Computed values

Within r2SCAN-L, OPb$_2$Ti$_3$V$_3$ (space group P1) (remark: doubtful: it includes the strain energy of another functional's geometry) is found to have a ΔH$_{mix}$ relative to Ti$_6$Pb$_2$O (P$\bar{3}$m1) and V$_6$Pb$_2$O (P$\bar{3}$m1) of -19.85 meV/atom.